Simulation summary

At the ωB97M-V//ωB97X-D3(BJ) level, gaseous In(C5Me5) (name: (pentamethylcyclopentadienyl)indium) (remark: the ion is at best metastable) shows an In 5p AO contribution to the excess-electron MO (optimized anion) of 92 %, a C 2p AO contribution to the excess-electron MO (optimized anion) of 5 % and a r.m.s. radius of the attached electron's orbital in the geometry-optimised anion of 3.1 Å.

According to ωB97M-V//ωB97X-D3(BJ), gaseous In(CF3)3 (name: tris(trifluoromethyl)indium) has an In 5p AO contribution to the excess-electron MO (optimized anion) of 47 %, an In 5s AO contribution to the excess-electron MO (optimized anion) of 26 %, a C 2p AO contribution to the excess-electron MO (optimized anion) of 7 %, a F 2p AO contribution to the excess-electron MO (optimized anion) of 6 %, a C 2s AO contribution to the excess-electron MO (optimized anion) of 5 % and a share of the attached electron's orbital in the relaxed anion not accounted for by the isolated atoms' occupied shells of 8 %.

According to ωB97M-V//ωB97X-D3(BJ), gaseous InMe2F (name: fluorodimethylindium) has an In 5p AO contribution to the excess-electron MO (optimized anion) of 42 %, an In 5s AO contribution to the excess-electron MO (optimized anion) of 25 %, a C 2p AO contribution to the excess-electron MO (optimized anion) of 12 %, a H 1s AO contribution to the excess-electron MO (optimized anion) of 4 %, a share of the attached electron's orbital in the relaxed anion not accounted for by the isolated atoms' occupied shells of 10 % and a r.m.s. radius of the attached electron's orbital in the geometry-optimised anion of 2.2 Å.

At the ωB97M-V//ωB97X-D3(BJ) level, gaseous InMe(iPr) (name: isopropyl(methyl)indium) shows an In 5p AO contribution to the excess-electron MO (optimized anion) of 38 %, an In 5s AO contribution to the excess-electron MO (optimized anion) of 27 %, a C 2p AO contribution to the excess-electron MO (optimized anion) of 20 %, a H 1s AO contribution to the excess-electron MO (optimized anion) of 5 %, a share of the attached electron's orbital in the relaxed anion not accounted for by the isolated atoms' occupied shells of 5 % and a r.m.s. radius of the attached electron's orbital in the geometry-optimised anion of 2.3 Å.

At the ωB97M-V//ωB97X-D3(BJ) level, gaseous InMe2(OSiMe3) (name: dimethyl(trimethylsiloxo)indium) shows an In 5p AO contribution to the excess-electron MO (optimized anion) of 44 %, an In 5s AO contribution to the excess-electron MO (optimized anion) of 24 %, a C 2p AO contribution to the excess-electron MO (optimized anion) of 12 %, a H 1s AO contribution to the excess-electron MO (optimized anion) of 4 %, a share of the attached electron's orbital in the relaxed anion not accounted for by the isolated atoms' occupied shells of 8 % and a r.m.s. radius of the attached electron's orbital in the geometry-optimised anion of 2.2 Å.

At the ωB97M-V//ωB97X-D3(BJ) level, gaseous InMe(nPr) (name: methyl(propyl)indium) shows an In 5p AO contribution to the excess-electron MO (optimized anion) of 38 %, an In 5s AO contribution to the excess-electron MO (optimized anion) of 29 %, a C 2p AO contribution to the excess-electron MO (optimized anion) of 20 %, a H 1s AO contribution to the excess-electron MO (optimized anion) of 4 %, a C 2s AO contribution to the excess-electron MO (optimized anion) of 4 % and a share of the attached electron's orbital in the relaxed anion not accounted for by the isolated atoms' occupied shells of 5 %.

According to ωB97M-V//ωB97X-D3(BJ), gaseous In(OEt) (name: ethoxoindium) has an In 5p AO contribution to the excess-electron MO (optimized anion) of 97 % and a r.m.s. radius of the attached electron's orbital in the geometry-optimised anion of 3.0 Å.

At the ωB97M-V//ωB97X-D3(BJ) level, gaseous InEt2 (name: diethylindium) shows an In 5p AO contribution to the excess-electron MO (optimized anion) of 35 %, an In 5s AO contribution to the excess-electron MO (optimized anion) of 29 %, a C 2p AO contribution to the excess-electron MO (optimized anion) of 20 %, a H 1s AO contribution to the excess-electron MO (optimized anion) of 5 %, a share of the attached electron's orbital in the relaxed anion not accounted for by the isolated atoms' occupied shells of 7 % and a r.m.s. radius of the attached electron's orbital in the geometry-optimised anion of 2.3 Å.

At the ωB97M-V//ωB97X-D3(BJ) level, gaseous InH2Ph (name: dihydrido(phenyl)indium) shows an In 5p AO contribution to the excess-electron MO (optimized anion) of 67 %, an In 5s AO contribution to the excess-electron MO (optimized anion) of 14 %, a H 1s AO contribution to the excess-electron MO (optimized anion) of 7 %, a C 2p AO contribution to the excess-electron MO (optimized anion) of 7 % and a r.m.s. radius of the attached electron's orbital in the geometry-optimised anion of 2.3 Å.

According to ωB97M-V//ωB97X-D3(BJ), gaseous InI (name: indium monoiodide) has an In 5p AO contribution to the excess-electron MO (optimized anion) of 92 %, an I 5p AO contribution to the excess-electron MO (optimized anion) of 5 % and a r.m.s. radius of the attached electron's orbital in the geometry-optimised anion of 2.6 Å.

At the ωB97M-V//ωB97X-D3(BJ) level, gaseous InHI2 (name: hydridodiiodoindium) shows an In 5p AO contribution to the excess-electron MO (optimized anion) of 35 %, an In 5s AO contribution to the excess-electron MO (optimized anion) of 26 %, an I 5p AO contribution to the excess-electron MO (optimized anion) of 24 %, a H 1s AO contribution to the excess-electron MO (optimized anion) of 9 %, a share of the attached electron's orbital in the relaxed anion not accounted for by the isolated atoms' occupied shells of 7 % and a r.m.s. radius of the attached electron's orbital in the geometry-optimised anion of 2.3 Å.

At the ωB97M-V//ωB97X-D3(BJ) level, gaseous In(SiH3)2 (name: bis(silyl)indium) shows an In 5p AO contribution to the excess-electron MO (optimized anion) of 36 %, an In 5s AO contribution to the excess-electron MO (optimized anion) of 30 %, a Si 3p AO contribution to the excess-electron MO (optimized anion) of 17 %, a H 1s AO contribution to the excess-electron MO (optimized anion) of 8 %, a Si 3s AO contribution to the excess-electron MO (optimized anion) of 4 % and a share of the attached electron's orbital in the relaxed anion not accounted for by the isolated atoms' occupied shells of 5 %.